HISS predicts that oxygen vacancy (V_O) in low-density amorphous InGaZnO4 (ρ = 5.24 g/cm³) (168-atom supercell, sample 1, E_F at the CBM, referenced to ½O2) (remark: a learned potential made the glass; not checked against measurements) has an E_form (q = +2, most stable site) of 3.90 eV and an E_form (q = 0, most stable site) of 2.69 eV.